Calculated properties

At the ωB97X-D3(BJ) level, gaseous iPr-amd (name: the neutral radical of the N,N'-diisopropylacetamidinato ligand) shows a highest integrated spin density on one CH₃ moiety (Hirshfeld partitioning) of 0.01, a spin population (Hirshfeld) on the C atom with no C–H bond of -0.06, a min. Hirshfeld spin on one N atom of 0.43, a maximum Hirshfeld spin population ρs(N) of 0.50 and a Hirshfeld spin per CH unit of 0.03.